Calculated properties

amorphous SiO<sub>2</sub> surface bearing 4.1 OH per square nanometre, etch step (*O)2SiF(OH) + HCl(g) → (*O)SiClF(OH) + *OH (HCl breaking the Si-O back bond), initial bond lengths at one Si site: Si–F 1.59 Å, Si–O 1.59, 1.61, 1.63 Å, cell area 1.45 nm² | rev-vdW-DF2//r2SCAN+rVV10 (remark: not checked against measurements; one patch of a glass that a learned potential made; one site of one small amorphous model; the reference surface relaxed to a lower form; the surface is metastable, as it has a lower form) | binding energy of the reactant on the surface before reaction (negative if bound) -0.47 eV | energy change from the separated reactants to the product 0.39 eV | best-site reaction energy, ΔE<sub>r</sub>, with the separated reactants as the zero of energy -0.16 eV